DFT results

interstitial H in amorphous In2O3 (in cells of 150 atoms), 15 sampled sites that can trap electrons, Fermi level at the conduction band minimum; HSE06 (relaxed in HSE06) (remark: a learned potential made the glass; not checked against measurements); fraction of sites with stable charge state +1 100 %
Ta2C (space group P-3m1), V on Ta's site; r2SCAN meta-GGA; q_Bader(V) 1.07 e; magnetic moment on the V atom 0 μ_B; relaxation volume ΔV_rel -3.8 Å3; closest V-C contact 2.10 Å
SiF3-NHSiH3 + H2O reaction in aqueous solution (Si–N cleavage, silicon nitride cluster model), 2 further explicit waters, in pure water, an alternative to the lowest path found, associative path; PBE0-D3(BJ)/SMD//B3LYP-D4 (remark: this method missed its lab check; rough, as a constrained structure stands in for a saddle; ωB97M-V's Si-N barriers are far below those from measured etch rates); activation free energy at 25 °C (largest rise from the reactants or any earlier minimum) 38.0 kJ/mol
reactant complex of the gas-phase oxidative addition Rh(C2H4)Cp + PH3 → RhH(C2H4)(PH2)Cp, singlet; ωB97X-D3(BJ); relative entropy at 298 K and 1 bar (vs. separated reactants) -157.6 J/(mol K); q_Hirshfeld (first reactant fragment) -0.11 e
Co (space group Fm-3m), step along [010] on the (100) surface, unreconstructed, one layer high, from the vicinal (401) surface with terraces 6.9 Å wide; r2SCAN+rVV10 on rescaled PBEsol geometries (remark: such dipoles came out smaller than the few measured ones); electric dipole moment of one repeat length of step (positive for work function change ΔΦ < 0) 0.094 D
molybdenum disilicide (space group I4/mmm), vacancy on the Si sublattice; r2SCAN + dilute-defect thermodynamics with r2SCAN vibrations (remark: this method missed its lab check on diffusion in compounds; may not be converged with the cell's size); log10 of the equilibrium defect site fraction (per lattice site) at 400 °C, on-stoichiometry -17.0; log10 of the equilibrium defect concentration per lattice site at 400 °C with 0.2 at.% excess Mo -6.1; log10 of the equilibrium defect concentration per lattice site at 400 °C with 0.2 at.% excess Si -24.3
aluminum nitride, Zr-N pair (Zr_Al–N_i), in its lowest form at each charge; r2SCAN meta-GGA (remark: not checked against measurements); lowest principal value of the defect elastic dipole, q = -2, Fermi energy at the valence-band maximum (expansion positive) 4.1 eV; intermediate principal component of the defect elastic dipole in charge state -2, Fermi energy at the valence-band maximum, positive for a defect that expands the host 30.9 eV; elastic dipole tensor, max. principal value (q = -2, EF at VBM, > 0 for expansion) 39.0 eV
clean TiC(100) surface, ordered monolayer of the thiol C18H38S (R-SH → RS* + ½ H2, R = octadecyl); r2SCAN+rVV10 on rev-vdW-DF2 geometries (remark: not checked against measurements; a small difference, which magnifies errors); energy change per molecule added on taking the packing density from 3.57 to 4.29 per nm² (negative if energy is released) -1.0 eV; energy change per molecule added on taking the packing density from 4.29 to 5.36 per nm² (negative if energy is released) -1.6 eV
1L AgSbP2S6 (CuInP2S6 prototype), relaxed from a polar start; r2SCAN+rVV10 (remark: not checked against measurements; it has no polar well); closest Ag–S contact around 6-coordinate Ag 2.77 Å; longest Ag–S bond distance at the 6-coordinate Ag site 2.78 Å; Sb-S distance for Sb with 6 neighbors 2.78 Å
bond scission of adsorbed Mo(CO)6 that gives Mo(CO)5* and CO* on the Si-terminated (110) surface of Mo5Si3; harmonic transition-state theory on r2SCAN+rVV10//rev-vdW-DF2 (remark: the same calculation in rev-vdW-DF2 missed its lab check on barriers); decadic logarithm of the forward rate coefficient in s⁻¹ at 200 °C 6.0; decadic logarithm of the forward rate coefficient in s⁻¹ at 300 °C 7.0; decadic logarithm of the forward rate coefficient in s⁻¹ at 400 °C 7.7; log10 of the reactive sticking probability at 300 °C -6.0
F-terminated m-ZrO2(-111) (18.0 F nm⁻²), ligand transfer F* + HCOOH → HCOO* + HF, which hands HCOO to a top Zr atom (originally bonded to 5 F and 3 O), 1.33 nm² cell; HSE06-D3(BJ)//r2SCAN+rVV10 (remark: r2SCAN+rVV10 missed its lab check on barriers; the starting site has a lower form; the surface is metastable, as it has a lower form); activation barrier relative to the adsorbed state 0.93 eV; apparent activation barrier relative to the separated reactants -0.30 eV; Ea,rev (from the adsorbed products) 0.00 eV
α-cristobalite SiO2(101) with 4.9 single silanols per nm², band of the O-H stretch of weakly hydrogen-bonded OH bonded to Si (one mode per cell) at the reacting site after the step O-H* + SiMe3(NEt2) → O-SiMe2(NEt2)* + CH4, 1.6 nm² cell; GGA-PBEsol (remark: not checked against measurements; the product may have lower forms); IIR per cell (E ⊥ surface) 3.9 km/mol